Simulation summary

crystal, space group, system, theory, remark, result
elemental silicon, Fd-3m, "Si_i at the core of the undissociated screw dislocation, Burgers vector 1/2⟨110⟩, line along ⟨110⟩, core structure: glide set, reconstructed with a double period, one defect per 15.4 Å of line", r²SCAN, this method missed its lab check; may include the metastable core's own relaxation; the clean core has a lower form, "binding energy to the dislocation (positive if they attract, Fermi level 0.21 eV above the valence band) 2.15 eV; binding energy to the dislocation (positive if they attract, Fermi level 0.57 eV above the valence band) 2.67 eV"
boron nitride, F-43m, "substitutional B on the N site at a perfect screw dislocation, Burgers vector 1/2⟨110⟩, line along ⟨110⟩, lowest core structure found, one defect per 10.2 Å of line", HSE06 on r2SCAN geometries, the same calculation in r2SCAN missed its lab check in Si, "binding energy to the dislocation (positive if they attract, Fermi level at mid-gap, charge 0 at the core and -1 in the bulk) 3.13 eV; binding energy to the dislocation (positive if they attract, charge +1) 4.31 eV; binding energy to the dislocation (positive if they attract, charge 0) 3.51 eV; binding energy to the dislocation (positive if they attract, charge -2) 1.82 eV"
aluminium nitride, P6_3mc, "Na replacing Al at a mixed edge–screw threading dislocation with an a+c Burgers vector, Burgers vector 1/3⟨11-23⟩, line along [0001], glide plane (1-100), lowest core structure found, one defect per 10.0 Å of line", r²SCAN, this method missed its lab check in Si; may not be converged with the cell's size, "binding energy to the dislocation (positive if they attract, Fermi level 0.9 eV above the valence band) 4.42 eV; binding energy to the dislocation (positive if they attract, Fermi level 3.58 eV above the valence band) 2.85 eV"
carborundum, P6_3mc, "C_i at the 90° C-core Shockley partial in the basal plane, 4H polytype, Burgers vector 1/3⟨1-100⟩, line along ⟨11-20⟩, glide plane (0001), core structure: glide set, with the single-period reconstruction, one defect per 12.3 Å of line", HSE06 on r2SCAN geometries, the same calculation in r2SCAN missed its lab check in Si; may include the metastable core's own relaxation, "binding energy to the dislocation (positive if they attract, Fermi level 0.51 eV above the valence band) 4.86 eV; binding energy to the dislocation (positive if they attract, Fermi level 2.61 eV above the valence band) 5.98 eV"
zinc monoselenide, F-43m, "substitutional Na on the Zn site at the Zn-core 30° Shockley partial, Burgers vector 1/6⟨112⟩, line along ⟨110⟩, glide plane (111), core structure: glide set, unreconstructed, one defect per 16.0 Å of line", HSE06 on r2SCAN geometries, "the same calculation in r2SCAN missed its lab check in Si; includes the potential of a charged line, which depends on the cell", "binding energy to the dislocation (positive if they attract, Fermi level 0.62 eV above the valence band) 0.97 eV; binding energy to the dislocation (positive if they attract, Fermi level 2 eV above the valence band) 0.97 eV"
GaAs, F-43m, "Mg on Ga's site at the As core of the Frank partial of vacancy type, Burgers vector 1/3⟨111⟩, line along ⟨110⟩, fault plane (111), lowest core structure found, one defect per 16.0 Å of line", dielectric-dependent r2SCAN hybrid on r2SCAN geometries, "the same calculation in r2SCAN missed its lab check in Si; includes the potential of a charged line, which depends on the cell", "binding energy to the dislocation (positive if they attract, charge -1) 0.91 eV"
gallium monophosphide, F-43m, "substitutional S on the P site at the P-core 30° Shockley partial, Burgers vector 1/6⟨112⟩, line along ⟨110⟩, glide plane (111), core structure: glide set, with its core atoms paired along the line, one defect per 15.4 Å of line", dielectric-dependent r2SCAN hybrid on r2SCAN geometries, "the same calculation in r2SCAN missed its lab check in Si; includes the potential of a charged line, which depends on the cell", "binding energy to the dislocation (positive if they attract, Fermi level at mid-gap, charge -1 at the core and +1 in the bulk) 1.14 eV"
columbium, Im-3m, "oxygen interstitial at an edge dislocation with Burgers vector b = 1/2⟨111⟩, Burgers vector 1/2⟨111⟩, line along ⟨112⟩, glide plane (110), one defect per 8.0 Å of line", PBEsol, the same calculation in r2SCAN missed its lab check in other metals, binding energy to the dislocation (positive if they attract) 0.25 eV
zinc monoxide, P6_3mc, "Al_Zn at a c-type screw threading dislocation, Burgers vector [0001], line along [0001], lowest core structure found, one defect per 10.4 Å of line", r²SCAN, this method missed its lab check in Si, "binding energy to the dislocation (positive if they attract, charge +1) 0.22 eV"
indium monophosphide, F-43m, "Cu substituting for In at the P core of the Lomer edge dislocation, Burgers vector 1/2⟨110⟩, line along ⟨110⟩, glide plane (001), core structure: 5/7 ring, one defect per 16.7 Å of line", r²SCAN, "this method missed its lab check in Si; includes the potential of a charged line, which depends on the cell; the crystal between the cell's cores is strongly sheared", "binding energy to the dislocation (positive if they attract, Fermi level 0.37 eV above the valence band) 1.02 eV; binding energy to the dislocation (positive if they attract, Fermi level 0.61 eV above the valence band) 0.92 eV"
carbon, Fd-3m, "substitutional Co on the C site at the 30° Shockley partial dislocation, Burgers vector 1/6⟨112⟩, line along ⟨110⟩, glide plane (111), core structure: glide set, with its core atoms paired along the line, one defect per 10.1 Å of line", r²SCAN, this method missed its lab check in Si, "binding energy to the dislocation (positive if they attract, Fermi level at mid-gap, charge -1 at the core and 0 in the bulk) 2.52 eV; binding energy to the dislocation (positive if they attract, charge +1) 1.55 eV; binding energy to the dislocation (positive if they attract, charge 0) 2.48 eV; binding energy to the dislocation (positive if they attract, charge -1) 3.29 eV; binding energy to the dislocation (positive if they attract, charge -2) 3.23 eV"
Al, Fm-3m, "interstitial Al at the 1/2⟨110⟩ edge dislocation, Burgers vector 1/2⟨110⟩, line along ⟨112⟩, glide plane (111), one defect per 9.8 Å of line", RPBE on PBEsol geometries, the same calculation in r2SCAN missed its lab check; may not be converged with the cell's size, binding energy to the dislocation (positive if they attract) 2.08 eV
germanium, Fd-3m, "substitutional Pb on the Ge site at a perfect screw dislocation, Burgers vector 1/2⟨110⟩, line along ⟨110⟩, core structure: glide set, reconstructed with a double period, one defect per 16.1 Å of line", HSE06 on r2SCAN geometries, "the same calculation in r2SCAN missed its lab check in Si; the clean core has a lower form, which was corrected for; an electronic state is unsure", "binding energy to the dislocation (positive if they attract, Fermi level 0.17 eV above the valence band) 0.32 eV; binding energy to the dislocation (positive if they attract, Fermi level 0.42 eV above the valence band) 0.32 eV"
palladium, Fm-3m, "niobium replacing palladium at the pure edge (1/2)⟨110⟩ dislocation, Burgers vector 1/2⟨110⟩, line along ⟨112⟩, glide plane (111), one defect per 9.5 Å of line", RPBE on PBEsol geometries, the same calculation in r2SCAN missed its lab check in other metals, binding energy to the dislocation (positive if they attract) 0.00 eV
W, Im-3m, "Ar on W's site at the 1/2⟨111⟩ 71° mixed dislocation, Burgers vector 1/2⟨111⟩, line along ⟨111⟩, glide plane (110), one defect per 8.2 Å of line", RPBE on PBEsol geometries, the same calculation in r2SCAN missed its lab check, binding energy to the dislocation (positive if they attract) 2.45 eV
ZnS, F-43m, "S on Zn's site at the Zn core of the 30° Shockley partial, Burgers vector 1/6⟨112⟩, line along ⟨110⟩, glide plane (111), core structure: glide set, unreconstructed, one defect per 15.2 Å of line", dielectric-dependent r2SCAN hybrid on r2SCAN geometries, "the same calculation in r2SCAN missed its lab check in Si; includes the potential of a charged line, which depends on the cell", "binding energy to the dislocation (positive if they attract, Fermi level at mid-gap, charge -2 at the core and 0 in the bulk) 2.84 eV"
GaN, P63mc, "Ge on Ga's site at the perfect basal screw dislocation, Burgers vector 1/3⟨11-20⟩, line along ⟨11-20⟩, core structure: shuffle set, in the middle of a six-membered ring, one defect per 12.7 Å of line", r²SCAN, this method missed its lab check in Si, "binding energy to the dislocation (positive if they attract, Fermi level 0.16 eV above the valence band) 0.10 eV; binding energy to the dislocation (positive if they attract, Fermi level 2.15 eV above the valence band) 0.23 eV"
elemental tantalum, Im-3m, "Ta interstitial at the 1/2⟨111⟩ screw dislocation, Burgers vector 1/2⟨111⟩, line along ⟨111⟩, one defect per 8.5 Å of line", r2SCAN on PBEsol geometries, this method missed its lab check; may not be converged with the cell's size, binding energy to the dislocation (positive if they attract) 0.23 eV
zinc telluride, F-43m, "substitutional Cd on the Zn site at a perfect screw dislocation, Burgers vector 1/2⟨110⟩, line along ⟨110⟩, lowest core structure found, one defect per 17.3 Å of line", dielectric-dependent r2SCAN hybrid on r2SCAN geometries, the same calculation in r2SCAN missed its lab check in Si, "binding energy to the dislocation (positive if they attract, charge 0) 0.20 eV"
aluminium arsenide, F-43m, "substitutional Mn on the Al site at the As-core 30° Shockley partial, Burgers vector 1/6⟨112⟩, line along ⟨110⟩, glide plane (111), core structure: glide set, with its core atoms paired along the line, one defect per 16.1 Å of line", dielectric-dependent r2SCAN hybrid on r2SCAN geometries, "the same calculation in r2SCAN missed its lab check in Si; includes the potential of a charged line, which depends on the cell", "binding energy to the dislocation (positive if they attract, charge -1) 0.57 eV"